Computed values

compound & symmetry & case & method & result \\
\hline
VSnTeS2Se & Cm & cell parameters taken from NbSnTeS2Se & HSE06 & magnetic moment 0.20 μB per atom \\
LaAgC & P4/nmm & - & PBEsol & volume 21.0 Å³ per atom \\
ordered Mg0.4Cd0.6Te & I-4m2 & - & CHGNet 0.3.0 (machine-learned potential) & volume 35.5 Å³ per atom \\
ordered In0.2Ga0.8P0.4As0.6 & Imm2 & uniaxially strained by -1% along [010] & GFN1-xTB (tight binding) & volume 23.5 Å³ per atom \\